Calculated properties

Formula & Space group & Case & Functional & Quadrupole coupling constant χ(⁷Li) [MHz] & Nuclear quadrupole coupling asymmetry η & Atomic spin population (Voronoi partitioning) [electrons] & Site-projected net spin of s character (PAW sphere) [electrons] & Spin-up minus spin-down p occupation in the atom's PAW sphere [electrons] \\
\hline
wurtzite GaN & P63mc & Li on Ga's site next to S on N's site, charge +1, spin 1, about Cs symmetry, nucleus: Li with 3 N at 1.88 to 2.13 Å, 1 S at 2.29 Å and 1 Ga at 2.69 Å, part of the defect, 2.12 Å from the atom with the most spin & HSE06 & 0.30 & 0.02 & 0.066 & 0.002 & 0.007 \\